HISS gives a vacant Ga site complexed with interstitial H (Va_Ga–H_i) in IGZO (InGaZnO4) [P2/m] (cation-ordered structure, total magnetic moment 1 μB for q = +1 and 0 μB for q = 0) (remark: one charge is never the lowest (negative U); such barriers missed their lab check, and real ones can be far lower) a classical capture barrier from the configuration-coordinate curves (electron capture at charge +1) of 0.03 eV, a Marcus capture barrier (electron capture at charge +1) of 0.04 eV and a Marcus capture barrier (hole capture at charge 0) of 0.02 eV.